Relaxed structures from a DFT study of interstitial C near the interface of nitrided SiO2 on the polar faces of 4H-SiC

They can include metastable forms and reference structures, such as a clean host or a free molecule. Learned potentials proposed many of the starting structures, and made any amorphous part.

A periodic cell (C167H6N26O124Si244, net moment 2 μB), relaxed in HSE06:
567
Lattice="10.6704 11.089 0 -11.524 11.089 0 -0.4669 -0.38 26.8402" pbc="T T T"
C -3.531 11.789 0.553
C 7.563 11.788 0.559
C 3.29 7.289 0.699
C 0.205 7.943 0.691
C -9.492 13.148 0.732
C 1.604 13.15 0.731
C 2.862 18.381 0.707
C -0.22 19.035 0.693
C -0.967 2.937 0.82
C -4.76 6.518 0.767
C -1.392 14.03 0.817
C -5.186 17.607 0.762
C 1.215 5.057 0.882
N -2.724 8.785 0.907
N 8.376 8.786 0.909
N -5.691 9.566 0.892
N 5.408 9.565 0.889
N -0.552 10.969 0.915
N 10.545 10.969 0.921
N -6.517 12.464 0.946
N 4.582 12.466 0.944
C 0.79 16.149 0.883
N -1.85 5.823 1.029
N -8.646 10.249 0.965
N 2.452 10.248 0.959
N -4.428 14.697 0.99
N 6.669 14.698 0.992
N -7.329 15.371 0.995
N 3.769 15.374 0.996
N -2.275 16.914 1.027
Si -6.07 7.855 1.306
Si 5.027 7.853 1.301
Si 1.993 8.548 1.341
Si -1.051 9.286 1.31
Si -3.993 10.007 1.272
Si 7.105 10.006 1.273
Si -1.793 12.223 1.322
Si 9.304 12.222 1.328
Si 1.566 19.639 1.349
Si -1.477 20.376 1.314
Si 0.766 3.33 1.443
Si 2.947 5.515 1.44
Si -3.051 7.076 1.421
Si -6.958 10.758 1.385
Si 4.141 10.758 1.38
Si -9.946 11.412 1.379
Si 1.152 11.412 1.373
Si -4.841 12.991 1.363
Si 6.257 12.992 1.366
Si -7.763 13.677 1.383
Si 3.335 13.679 1.381
Si 0.34 14.423 1.441
Si -2.749 15.226 1.447
Si 2.52 16.607 1.443
Si -3.477 18.166 1.42
Si -2.322 4.136 1.451
Si -0.161 6.247 1.481
Si -5.681 15.867 1.452
Si 5.416 15.868 1.454
Si -0.587 17.34 1.482
C -6.105 7.774 3.216
C 4.993 7.773 3.211
C 1.992 8.494 3.236
C -0.973 9.237 3.218
C -3.969 10.03 3.197
C 7.13 10.029 3.198
C -1.842 12.223 3.221
C 9.256 12.222 3.229
C 1.565 19.586 3.244
C -1.398 20.328 3.224
C 0.746 3.333 3.308
C -2.267 4.088 3.316
C 2.883 5.563 3.305
C -0.121 6.285 3.328
C -3.121 7.057 3.292
C -6.956 10.733 3.267
C 4.143 10.733 3.261
C -9.946 11.468 3.266
C 1.152 11.467 3.257
C -4.814 12.945 3.252
C 6.285 12.946 3.253
C -7.811 13.68 3.275
C 3.288 13.682 3.271
C 0.319 14.425 3.303
C -2.695 15.179 3.309
C -5.669 15.919 3.315
C 5.429 15.92 3.317
C 2.456 16.655 3.308
C -0.547 17.379 3.33
C -3.547 18.147 3.292
Si -2.261 10.486 3.85
Si 0.299 1.604 3.897
Si 2.454 3.829 3.923
Si -0.551 4.56 3.933
Si -3.542 5.33 3.934
Si 4.582 6.064 3.916
Si 1.589 6.784 3.912
Si -1.41 7.535 3.91
Si -4.4 8.299 3.872
Si 6.697 8.299 3.871
Si -7.389 9.006 3.877
Si 3.709 9.005 3.869
Si 0.721 9.737 3.874
Si 8.837 10.486 3.857
Si -5.248 11.23 3.889
Si 5.852 11.231 3.885
Si -8.237 11.959 3.904
Si 2.86 11.959 3.895
Si -0.128 12.694 3.886
Si -3.12 13.444 3.893
Si 7.98 13.442 3.901
Si -6.097 14.179 3.907
Si 5.003 14.18 3.905
Si 2.028 14.92 3.919
Si -0.98 15.653 3.926
Si -3.969 16.419 3.931
Si 4.156 17.153 3.919
Si 1.163 17.876 3.92
Si -1.836 18.628 3.916
Si 0.294 20.828 3.885
C 0.298 1.607 5.786
C 2.446 3.835 5.804
C -0.551 4.568 5.81
C -3.543 5.326 5.813
C 4.578 6.066 5.801
C 1.584 6.785 5.796
C -1.414 7.531 5.79
C -4.404 8.284 5.779
C 6.692 8.285 5.778
C -7.387 9.004 5.781
C 3.709 9.004 5.773
C 0.724 9.733 5.766
C -2.264 10.48 5.752
C 8.834 10.48 5.761
C -5.249 11.228 5.788
C 5.853 11.23 5.78
C -8.234 11.963 5.795
C 2.864 11.963 5.784
C -0.13 12.698 5.772
C -3.118 13.445 5.78
C 7.984 13.44 5.793
C -6.093 14.184 5.794
C 5.01 14.185 5.789
C 2.02 14.925 5.799
C -0.981 15.663 5.8
C -3.97 16.416 5.809
C 4.151 17.152 5.805
C 1.16 17.88 5.807
C -1.838 18.627 5.8
C 0.299 20.825 5.78
Si 0.735 3.335 6.412
Si -2.267 4.085 6.411
Si 2.874 5.564 6.418
Si -0.131 6.303 6.411
Si -3.121 7.05 6.423
Si -6.104 7.785 6.424
Si 4.991 7.787 6.423
Si 2.004 8.505 6.407
Si -0.984 9.25 6.395
Si -3.969 9.999 6.41
Si 7.127 10 6.41
Si -6.956 10.729 6.416
Si 4.148 10.732 6.399
Si -9.943 11.459 6.4
Si 1.153 11.459 6.382
Si -1.842 12.205 6.377
Si 9.261 12.199 6.397
Si 6.279 12.949 6.42
Si -4.819 12.95 6.417
Si -7.797 13.69 6.413
Si 3.308 13.691 6.398
Si 0.302 14.43 6.392
Si -2.694 15.175 6.405
Si -5.674 15.915 6.424
Si 5.423 15.913 6.428
Si 2.447 16.651 6.423
Si -0.556 17.393 6.413
Si -3.548 18.141 6.421
Si 1.581 19.602 6.425
Si -1.408 20.348 6.413
C -1.848 12.204 8.246
C -1.411 1.105 8.275
C 0.735 3.338 8.291
C -2.274 4.09 8.283
C -5.253 4.821 8.319
C 2.877 5.564 8.297
C -0.136 6.311 8.289
C -3.119 7.046 8.317
C -6.106 7.778 8.315
C 4.988 7.783 8.317
C -9.091 8.512 8.321
C 2.001 8.497 8.294
C -0.986 9.246 8.278
C -3.969 9.996 8.305
C 7.124 9.997 8.306
C -6.957 10.727 8.312
C 4.152 10.732 8.287
C -9.94 11.454 8.278
C 1.155 11.454 8.261
C -4.82 12.954 8.306
C 6.275 12.952 8.313
C -7.791 13.694 8.29
C 3.318 13.697 8.268
C 0.298 14.437 8.263
C -2.699 15.18 8.278
C -5.679 15.914 8.311
C 2.448 16.649 8.304
C -0.561 17.399 8.29
C -3.547 18.138 8.313
C -1.407 20.351 8.305
Si 1.611 13.2 8.822
Si -1.007 2.839 8.863
Si -3.969 3.592 8.94
Si 1.162 5.099 8.888
Si -1.831 5.806 8.935
Si -4.826 6.546 8.948
Si 6.268 6.551 8.945
Si 0.29 8.026 8.946
Si -2.684 8.772 8.944
Si 8.41 8.776 8.938
Si -5.676 9.496 8.948
Si 2.454 10.211 8.889
Si -11.641 10.985 8.93
Si -0.579 10.974 8.866
Si -3.539 11.722 8.933
Si 7.556 11.72 8.936
Si -6.528 12.457 8.936
Si 4.563 12.455 8.942
Si -9.489 13.168 8.883
Si -1.43 13.928 8.858
Si -4.395 14.685 8.932
Si -7.381 15.418 8.947
Si 0.731 16.18 8.895
Si -2.26 16.897 8.929
Si -0.135 19.113 8.945
Si -7.81 7.278 8.958
Si 3.283 7.281 8.96
Si 5.417 9.501 8.954
Si -8.667 10.236 8.951
Si 3.715 15.411 8.956
C -1.014 2.838 10.709
C 1.163 5.113 10.748
C -0.586 10.977 10.735
C -9.478 13.159 10.741
C 1.626 13.201 10.658
C -1.436 13.927 10.713
C -3.963 3.596 10.834
C -1.826 5.802 10.836
C -4.823 6.544 10.844
C -2.675 8.781 10.844
C 8.41 8.785 10.83
C -5.68 9.485 10.848
C 2.455 10.197 10.763
C -11.633 10.995 10.831
C -3.53 11.729 10.833
C 7.556 11.726 10.832
C -6.531 12.457 10.829
C -4.388 14.691 10.825
C 0.729 16.183 10.765
C -2.257 16.896 10.827
C -5.256 17.642 10.84
C -0.147 19.11 10.848
C -7.819 7.268 10.863
C 3.269 7.279 10.873
C 0.278 8.024 10.864
C 5.403 9.497 10.864
C -8.672 10.231 10.86
C 4.553 12.455 10.851
C -7.379 15.422 10.854
C 3.712 15.404 10.873
Si 0.731 3.338 11.134
Si 1.157 11.475 11.146
Si 0.304 14.404 11.171
Si -1.39 1.147 11.425
Si -2.233 4.064 11.436
Si -3.106 7.05 11.441
Si -1.799 12.235 11.434
Si -4.824 12.966 11.434
Si 6.266 12.963 11.45
Si -2.661 15.158 11.428
Si -3.539 18.143 11.43
Si -5.239 4.82 11.48
Si 2.841 5.546 11.489
Si -0.122 6.28 11.49
Si -6.112 7.752 11.493
Si 4.976 7.76 11.5
Si -9.113 8.497 11.479
Si 1.973 8.516 11.5
Si -0.966 9.294 11.488
Si -3.972 10.005 11.457
Si 7.114 10.006 11.457
Si -6.956 10.729 11.456
Si 4.112 10.735 11.49
Si -9.934 11.486 11.493
Si -7.82 13.692 11.454
Si 3.255 13.672 11.492
Si -5.661 15.916 11.474
Si 2.412 16.627 11.493
Si -0.552 17.373 11.476
Si -1.406 20.372 11.462
C 0.733 3.332 12.857
C 1.167 11.433 12.873
C 0.316 14.367 12.91
C -1.367 1.172 13.318
C -3.098 7.059 13.309
C -3.984 10.016 13.344
C 7.109 10.016 13.345
C -6.96 10.716 13.345
C -1.783 12.265 13.348
C -4.842 12.979 13.302
C 6.254 12.975 13.323
C -2.622 15.149 13.343
C -3.528 18.156 13.293
C -2.196 4.049 13.352
C -5.201 4.831 13.389
C 2.824 5.503 13.424
C -0.132 6.25 13.444
C -6.13 7.724 13.415
C 4.962 7.727 13.421
C -9.131 8.491 13.363
C 1.953 8.506 13.414
C -0.971 9.327 13.432
C 4.1 10.721 13.422
C -7.836 13.704 13.361
C 3.233 13.688 13.441
C -5.62 15.925 13.388
C 2.391 16.6 13.428
C -0.558 17.359 13.419
C -1.408 20.404 13.365
C -9.932 11.51 13.476
Si 0.36 1.84 13.876
Si -2.681 2.356 13.924
Si 2.21 3.735 13.874
Si -0.374 4.378 13.89
Si -3.441 5.326 13.92
Si -7.416 8.987 13.921
Si 8.817 10.554 13.924
Si -5.269 11.257 13.94
Si -3.121 13.454 13.911
Si 1.769 14.85 13.919
Si -0.807 15.511 13.877
Si -3.861 16.429 13.914
Si -1.849 18.683 13.944
Si -1.422 7.578 13.979
Si -4.399 8.269 13.97
Si 6.697 8.268 13.967
Si 3.672 8.973 13.976
Si -2.294 10.564 13.968
Si 5.836 11.254 13.972
Si -8.191 11.982 13.993
Si -6.105 14.221 13.982
Si 5 14.222 14.011
Si -6.551 5.964 14.054
Si 4.551 5.964 14.052
Si 1.559 6.711 14.1
Si -10.379 9.751 14.053
Si -0.132 13.007 14.092
Si 1.134 17.834 14.076
Si 2.942 11.999 14.225
Si 0.701 9.692 14.255
C 1.112 11.557 14.256
C 0.739 3.29 15.168
C 0.25 14.552 15.232
H -4.387 8.266 15.45
H 6.716 8.262 15.447
O -3.169 5.423 15.538
O -7.619 8.948 15.541
O -3.561 16.558 15.525
O -2.638 2.184 15.564
O 3.476 8.86 15.599
O 8.63 10.728 15.568
O -2.559 10.754 15.598
O -7.891 12.065 15.617
O -3.14 13.295 15.55
O 4.554 5.679 15.692
N -1.594 7.716 15.699
N -5.231 11.515 15.682
N 5.97 11.508 15.712
N -6.158 14.199 15.743
O 4.115 16.757 15.694
N -2.015 18.884 15.656
O 3.379 12.099 15.8
N 5.05 14.228 15.772
N 0.305 20.536 15.799
N 1.628 6.681 15.889
N 1.191 17.903 15.854
N 0.743 9.258 15.951
Si 7.592 11.833 16.195
Si -3.614 11.867 16.187
H 0.724 3.252 16.255
Si -8.977 8.455 16.278
Si -6.479 12.563 16.283
H 0.218 14.59 16.317
Si -2.114 6.252 16.437
Si 2.153 8.297 16.354
Si 4.806 12.606 16.371
Si -2.546 17.439 16.424
O -0.756 5.352 16.691
Si -6.512 15.587 16.729
Si 4.602 15.598 16.742
O -1.186 16.571 16.732
Si -1.048 19.891 16.685
Si -0.628 8.652 16.788
Si 0.596 6.14 17.201
Si 0.174 17.375 17.178
O -4.998 5.204 17.745
O -5.392 16.258 17.702
O -3.33 17.904 17.728
O -0.39 18.808 17.715
O -2.849 6.705 17.772
O -0.007 7.538 17.795
O -8.514 8.456 17.803
O 7.574 11.934 17.777
O -3.621 12.002 17.763
O -7.6 15.027 17.836
O 3.505 14.996 17.822
O -1.744 20.801 17.826
O 2.634 8.232 17.871
O -1.333 9.6 17.888
O -6.637 12.612 17.897
O 4.693 12.689 17.989
Si -4.21 6.355 18.549
Si -4.651 17.436 18.515
O 1.143 5.546 18.634
O 0.731 16.771 18.601
O -5.089 7.708 18.69
O 5.936 7.652 18.707
Si -7.535 13.681 18.75
O 0.27 0.666 18.845
O -0.103 11.692 18.786
Si 3.633 13.67 18.762
O 2.192 12.956 18.884
O -9.02 13.088 18.96
Si -1.068 10.458 19.225
Si -1.507 21.561 19.228
Si -8.619 8.874 19.342
O 2.06 10.313 19.308
O 6.037 10.316 19.295
O -5.04 10.364 19.314
Si 7.21 11.444 19.266
Si -3.885 11.506 19.264
Si 2.482 8.758 19.375
O -9.023 10.438 19.377
Si 1.35 11.752 19.508
Si -9.807 11.842 19.573
Si 5.539 8.825 19.748
Si -5.54 8.866 19.729
O 8.573 10.8 19.805
O -2.492 10.903 19.765
O -4.063 16.894 19.91
O -3.67 5.82 19.966
Si 0.674 6.307 20.036
O -7.131 8.799 19.953
O 3.954 8.757 20.029
Si 0.267 17.484 20.024
O -0.961 6.171 20.142
O 1.434 7.762 20.115
O -4.11 12.842 20.136
O 6.983 12.782 20.138
O -1.37 17.314 20.124
O 1.026 18.938 20.081
O -6.912 13.877 20.219
O 4.154 13.926 20.259
O -0.38 9.819 20.582
O -0.786 20.91 20.565
Si -2.709 16.617 20.749
O -2.186 3.855 20.831
Si -2.301 5.483 20.763
O -2.595 14.991 20.877
O -4.869 8.485 21.138
O 6.245 8.457 21.145
O 1.065 11.919 21.108
O -10.103 11.968 21.174
Si -3.183 2.676 21.332
Si -3.615 13.815 21.341
O 1.176 5.602 21.413
O 0.773 16.77 21.393
Si -6.404 13.707 21.739
Si -10.878 10.687 21.832
Si 0.233 10.704 21.818
Si 4.696 13.704 21.76
O -4.992 14.489 21.886
O 6.126 14.451 21.896
O -2.523 6.057 22.247
O -3.423 10.404 22.155
O 7.609 10.415 22.182
O -6.077 12.175 22.172
O 4.995 12.159 22.165
O -2.96 17.241 22.209
O -2.446 1.823 22.497
Si -4.446 9.213 22.496
Si 6.612 9.203 22.511
O -2.906 12.937 22.505
O -0.962 11.236 22.745
O -0.563 0.048 22.777
O -9.822 9.929 22.799
O 1.257 9.936 22.811
O -7.545 14.21 22.75
O 3.583 14.211 22.794
Si 1.284 5.759 23.011
Si -2.527 11.442 22.995
Si 8.553 11.412 23.013
Si 0.872 16.872 22.997
O 5.315 9.809 23.248
O -5.718 9.831 23.264
O -3.73 8.137 23.415
Si -3.363 6.582 23.498
O 2.327 6.908 23.453
O 7.328 8.155 23.462
Si -6.216 11.332 23.546
Si 4.859 11.322 23.543
O 1.416 15.458 23.524
Si -3.79 17.697 23.494
O 1.918 18.007 23.464
O 1.835 4.362 23.573
O -4.708 5.702 23.69
O -5.114 16.787 23.686
O -0.514 17.203 23.748
O -0.101 6.105 23.757
O -7.774 11.292 23.883
O 3.305 11.304 23.901
Si 3.193 3.656 24.046
Si 2.759 14.762 24.053
Si -9.051 10.364 24.162
Si 2.036 10.363 24.172
O -2.882 11.119 24.56
O 8.212 11.102 24.581
O -6.513 7.33 24.695
O 4.577 7.307 24.668
O 4.213 4.671 24.782
Si -5.81 5.875 24.845
Si 5.296 5.863 24.833
O -2.463 6.527 24.819
Si -8.108 7.528 24.803
Si 2.983 7.516 24.788
O 5.73 11.944 24.78
O -5.366 11.966 24.79
O 3.756 15.791 24.799
O -2.874 17.624 24.802
O 2.553 9.047 24.926
O -8.542 9.057 24.936
Si -0.976 6.043 25.114
O -10.002 11.232 25.128
O 1.089 11.231 25.142
O -8.861 13.619 25.08
O 2.216 13.641 25.083
Si -1.39 17.14 25.107
O -0.041 2.169 25.233
O -0.473 13.259 25.231
O -2.816 2.358 25.367
O -3.24 13.459 25.366
O -1.121 4.466 25.492
Si 7.186 11.948 25.523
Si -3.904 11.957 25.517
O -1.538 15.564 25.487
Si 1.436 1.657 25.695
Si 1.002 12.75 25.697
Si -1.357 2.907 25.844
Si -1.782 14.006 25.842
O 2.548 6.71 26.136
O -0.298 7.136 26.14
O 2.116 17.809 26.144
O -0.72 18.232 26.14
O -4.991 5.882 26.228
O -5.417 16.976 26.222
H 0.788 4.68 26.633
H 0.364 15.776 26.634
